First-principles data

At the HSE level, a near-interface Si-O bond (regular, non-defective) in SiO₂ on polar-face GaN (1.3 Å into the amorphous SiO2 from interface 1, the Ga face, (0001), of GaN against SiO2, total charge 0, reaction: among the atoms of Si-O + HCl, a step that breaks O-H and forms O-H) (remark: one path at one site in one model; not checked against measurements) shows an initial-state energy relative to the isolated neutral site and gas-phase HCl of -1.00 eV and a ΔE_FS vs. neutral site + HCl(g) of -1.20 eV. At the RPBE//rev-vdW-DF2 level, Si/Ti-terminated Ti₅Si₃(0001) with adsorbed SiCl₃N(CH₃)₂ (remark: the same calculation in rev-vdW-DF2 missed its lab check; the program warned about an electronic state; some starts fell apart, so it may be short-lived) shows a ΔE_ads (negative for stable adsorption) of 0.44 eV and a formation energy w.r.t. CH₄(g), NH₃(g), SiH₄(g), HCl(g) and H₂(g) of 0.25 eV. At the GGA-PBEsol level, the band of the Si-O stretch of OH bonded to Si (the lower in wavenumber of 2 such; one mode per cell) at the reacting site after the step O-H* + SiMe3(NMe2) → O-SiMe3* + HNMe2 on α-quartz SiO2(0001) with 9.7 geminal silanols per nm² (1.4 nm² cell) (remark: not checked against measurements; the product may have lower forms; less sure, as it couples to atoms that were held; rough, from few k-points) shows an in-plane infrared intensity I_x + I_y per cell of 400 km/mol. According to ωB97M-V//r2SCAN+rVV10, the ligand transfer F* + AlCl2(CH3) → Cl* + AlFCl(CH3), which hands Cl to a top In atom (originally bonded to 6 F) on (011̄2) surface of InF₃ (1.17 nm² slab cell) (remark: r2SCAN+rVV10 missed its lab check on barriers; no saddle was found; the barrier from the intact adsorbed state is unknown; the path is probably at a poor site) has an overall barrier including desorption (largest rise from any state to a later one) of 1.43 eV.